At the AM05 level, BaRuN3 in #12 (remark: doubtful: it includes the strain energy of another functional's geometry) shows a relative energy vs. the Pmc21 polymorph of 11.76 meV/atom.